IrZrP2 (P4/nmm) by SevenNet-0 (machine-learned potential) -> lowest zone-centre optic mode frequency (negative when imaginary) 47.09 cm-1
AgPt2IrMo4 (Pmm2), (001) biaxial strain, ε = -0.75% by LDA -> V/N 14.6 Å^3/atom